zircon-type ZrSiO$_{4}$, O vacancy next to H at an interstitial site (V$_{O}$–H$_{i}$), charge -2, spin 1/2, about C1 symmetry, nucleus: Zr with 1 H at 1.87 Å and 6 O at 2.23 to 2.66 Å, with the most spin; r2SCAN on HSE06 geometries; Voronoi spin population of the atom 0.390 electrons
β-phase ZrF$_{4}$(100) with a single added ZrF$_{4}$ unit, reaction Zr* + 4 F* + Hdmae(g) → ZrF3(dmae)(g) + HF(g) (dmae = 2-dimethylaminoethoxide) at the added Zr atom (originally bonded to 6 F), surface area of 1.54 nm² per cell; rev-vdW-DF2//r2SCAN+rVV10 (remark: r2SCAN+rVV10 missed its lab check on which materials etch); overall ΔE per removed atom 1.14 eV
reaction Ir(hfac)(CO)2(g) + 5 HCOOH(g) → Ir(s) + 2 CO2(g) + 10 CO(g) + 5/2 H2(g) + 6 HF(g), hfac: hexafluoroacetylacetonate; ωB97M-V with measured sublimation enthalpies (remark: this method missed its lab check); change in enthalpy on reaction, ΔH, at 298 K 3.23 eV
4H-SiC [P6$_{3}$mc], Ga substitutional on C (Ga$_{C}$), 4H polytype, C(h) site, neutral charge state, 1 unpaired electron, defect concentration 1×10²⁰ cm⁻³; HSE06 (partly with r2SCAN force constants) + T-matrix and Boltzmann transport (remark: the same calculation in r2SCAN missed its lab check; leaves out scattering by the defect's spin or reorientation; rough, as its electronic state depends on the k-points); average inverse relaxation time for phonon-defect scattering at 2 THz (force-constant change ΔK only) 3.5 ns⁻¹; average inverse relaxation time for phonon-defect scattering at 3 THz (force-constant change ΔK only) 30 ns⁻¹; average inverse relaxation time for phonon-defect scattering at 4 THz (force-constant change ΔK only) 190 ns⁻¹; average inverse relaxation time for phonon-defect scattering at 6 THz (force-constant change ΔK only) 160 ns⁻¹; average inverse relaxation time for phonon-defect scattering at 8 THz (force-constant change ΔK only) 240 ns⁻¹; average inverse relaxation time for phonon-defect scattering at 12 THz (force-constant change ΔK only) 120 ns⁻¹
α-Al$_{2}$O$_{3}$ [R$\bar{3}$c], Ag at an interstitial site (Ag$_{i}$), charge +2, spin 1/2, about Ci symmetry, nucleus: O with 4 Al at 1.92 to 2.10 Å and 1 Ag at 2.07 Å, 2.07 Å from the atom with the most spin, mean of 4 alike; PBEsol on HSE06 geometries (remark: the sign means little, as η is near 1); electric quadrupole interaction constant eQV_zz/h of O-17 2.67 MHz
the gas-phase addition MoOCl3 + BCl3 → Mo(BCl2O)Cl4; transition-state theory with Eckart tunneling on ωB97M-V//ωB97X-D3(BJ) (remark: not checked against measurements; may be far slower at low pressure); log10 of the ratio of reaction rate to collision rate at 100 °C in the high-pressure limit -6.7; log10 of the ratio of reaction rate to collision rate at 200 °C in the high-pressure limit -6.6; log10 of the ratio of reaction rate to collision rate at 300 °C in the high-pressure limit -6.5; log10 of the ratio of reaction rate to collision rate at 400 °C in the high-pressure limit -6.4
reaction Ni(CH2CHCH2)(Cp)* + H* → Ni(CH2CHCH2)* + CpH* on Ni-terminated δ-Ni2Si(100) (axes b < a < c); harmonic transition-state theory on rev-vdW-DF2 (remark: this method missed its lab check on barriers; an adsorbate's ring lies on the surface, and has nearly left its metal); log10(k$_{f}$/s⁻¹) at 200 °C, per site at unit coverages 6.1; log10(k$_{f}$/s⁻¹) at 300 °C, per site at unit coverages 7.2; log10(k$_{f}$/s⁻¹) at 400 °C, per site at unit coverages 8.0
Ge vacancy near the GeO$_{2}$/Ge(001) interface, 7.9 Å on the Ge side of interface 1, site bonded to 4 Ge atoms; DFT-HSE06 (remark: one site in one model); total spin magnetic moment (q = -1) 1 μ_B; shortest distance between Ge atoms on opposite sides of the vacancy, charge state -1 3.12 angstrom; Hirshfeld spin on the main spin-bearing atom, Ge, q = -1 0.24 μ_B